DFT results

Task: estimate the HSE06 hybrid DFT result for IrBrCl2 in C2/m.
Answer: theoretical Eg^dir 3.04 eV, theoretical Eg (with SOC) 2.93 eV and theoretical min. direct gap (incl. SOC) 3.00 eV